Computed values

With SCAN+rVV10, we obtain for NaH2I (P21/m) a volume per atom of 23.2 Å³/atom. Calculations on Fe3Co2Mn (P-3m1) with MACE-MPA-0 (machine-learned potential) yield a volume per atom of 11.5 Å³/atom. Calculations on PbZnS2 (I-42d) with r2SCAN0 yield a computed minimum vertical band gap of 3.129 eV. With HSEsol, we obtain for Ga3B3As4Bi2 (P3m1) a computed bandgap of 0.00 eV. Calculations on HfTi3C4 (Pmmm) with DFT (r2SCAN) yield a crystallographic density Dx of 6.777 g/cm³, a mean distance to the closest neighbouring atom of 2.156 Å, a lattice constant a of 3.182 Å, a unit cell dimension b of 4.837 Å, a c-axis lattice parameter of 5.891 Å and a mean C-site bond distance (CN = 12) of 2.628 Å. Calculations on PbZn2O3 (Immm) (at 2.5 GPa) with PBEsol+U yield a hole effective mass mh* harmonically averaged over directions of 0.602 m_0. Calculations on WCo2Ni (P4/mmm) with DFT-PBEsol yield a volume per atom of 11.3 Å³/atom. With DFT-PBEsol, we obtain for Zr5Ni4Al (P4/m) a mean density of states in a window of roughly ±0.2 eV centred on EF of 0.705 states/eV per atom.